Computed values

Formula & Symmetry & Case & Functional & Result \\
\hline
MoCo4Al5 & P4/mmm & -2% biaxial strain in the (100) plane & MACE-MPA-0 (machine-learned potential) & strain energy E$_{s}$ 7.439 meV atom⁻¹; half-trace of the in-plane stress tensor (compression negative) -4.817 GPa \\
21R-silicon carbide & - & -3% strain along the [1-100] axis, no transverse cell relaxation & DFT-PBEsol & strain energy E$_{s}$ 14.98 meV atom⁻¹; applied uniaxial stress (σ > 0 for tension) -15.65 GPa \\
Pb2ZrTiO6 & Pmm2 & -1.5% biaxial strain in the (001) plane & DFT-PBEsol & strain energy E$_{s}$ 3.249 meV atom⁻¹; half-trace of the in-plane stress tensor (compression negative) -2.377 GPa \\
RhAg$_{3}$Cu$_{4}$ & P2/m & (001) in-plane biaxial strain of +1.6% & PET-OMAD-S (machine-learned potential) & strain energy E$_{s}$ 5.451 meV atom⁻¹; half-trace of the in-plane stress tensor (compression negative) 3.841 GPa \\